Simulation summary

Task: estimate the PET-OMAD-S (machine-learned potential) result for NbMoSi (Fmmm, #69) (remark: without LO-TO splitting).
Answer: highest zone-center phonon frequency 435 cm-1

Task: estimate the MACE-MPA-0 (machine-learned potential) result for MnRh2Ga (Fm-3m, #225) (uniaxially strained by +0.75% along [001]) (remark: without LO-TO splitting).
Answer: highest zone-center phonon frequency 207 cm-1

Task: estimate the DFT-r2SCAN result for Au2Al2Se3Te (C2, #5) (pressure: 6 GPa) (remark: without LO-TO splitting).
Answer: highest zone-center phonon frequency 392 cm-1

Q: What does Stillinger-Weber (force field) give for Cd4S2SeTe (R3m) (-0.75% uniaxial strain along [1-100]) (remark: without LO-TO splitting)?
A: The highest zone-center phonon frequency is 363 cm-1.

Task: estimate the HISS result for CaYB2O6 (R-3) (remark: without LO-TO splitting).
Answer: highest zone-center phonon frequency 1286 cm-1

Task: estimate the DFT-r2SCAN result for AgCu2PS4 (I-42m, #121) (remark: without LO-TO splitting).
Answer: highest zone-center phonon frequency 476 cm-1

Task: estimate the DFT-r2SCAN result for CdHfN2 (R-3m) (-1.6% biaxial strain in the (0001) plane) (remark: without LO-TO splitting).
Answer: highest zone-center phonon frequency 633 cm-1

Q: What does DFT-PBEsol give for InScGe2O7 (C2, #5) (in the YScGe2O7 lattice) (remark: without LO-TO splitting)?
A: The highest zone-center phonon frequency is 941 cm-1.